Computed values

| Formula | System | Theory | Remark | Result |
|---|---|---|---|---|
| amorphous phase of In-Ga-Zn-O with 10:1:1 cation stoichiometry | In atom (bonded to 5 O; 3.12 Å from the defect) at interstitial H (charge -1; as H on metal; nearest metals Zn at 1.9 Å, Ga at 2.0 Å, In at 2.1 Å, In at 3.1 Å and In at 3.1 Å) | HSE06 on r2SCAN geometries | such values missed their lab check, which had only other elements; a learned potential made the glass; usually not the lowest form at this charge | ¹¹⁵In NMR quadrupolar coupling parameter C_Q 300 MHz |
| amorphous phase of In-Ga-Zn-O with 3:2:1 cation stoichiometry | In atom (bonded to 5 O at 2.09 to 2.38 Å), non-defective cell, melt-quench realization 4 | HSE06 on r2SCAN geometries | such values missed their lab check, which had only other elements; a learned potential made the glass | ¹¹⁵In NMR quadrupolar coupling parameter C_Q 223 MHz |
| indium zinc oxide (amorphous, 5 In per 1 Zn) | In atom (bonded to 5 O; 3.69 Å from the defect) at interstitial H (charge -1; as H on metal; nearest metals In at 1.8 Å, In at 1.9 Å, In at 3.0 Å, In at 3.5 Å and Zn at 3.6 Å) | HSE06 on r2SCAN geometries | such values missed their lab check, which had only other elements; a learned potential made the glass; usually not the lowest form at this charge | ¹¹⁵In NMR quadrupolar coupling parameter C_Q 229 MHz |
| indium zinc oxide (amorphous, 2 In per 1 Zn) | In atom (bonded to 5 O; 2.45 Å from the defect) at an O vacancy (charge 0; the missing O was bonded to 3 In and 1 Zn; nearest metals Zn at 1.8 Å, In at 1.8 Å, In at 2.5 Å, In at 2.7 Å and Zn at 3.8 Å) | r²SCAN | such values missed their lab check, which had only other elements; a learned potential made the glass; the sign means little, as η is near 1 | ¹¹⁵In NMR quadrupolar coupling parameter C_Q -280 MHz; η_Q 0.95 |
| amorphous In-Ga-Zn oxide (In:Ga:Zn = 4:1:1) | In atom (with a share of the trapped electrons; neighbours O at 2.04, 2.10, 2.29 and 2.36 Å; nearest metal In at 2.66 Å; 2.27 Å from the defect) at an O vacancy (charge 0; the missing O was bonded to 3 In; nearest metals In at 1.5 Å, In at 2.3 Å, In at 2.8 Å, In at 3.8 Å and In at 3.9 Å) | r²SCAN | such values missed their lab check, which had only other elements; a learned potential made the glass; includes a lasting rearrangement of the glass | ¹¹⁵In NMR quadrupolar coupling parameter C_Q 261 MHz; η_Q 0.50 |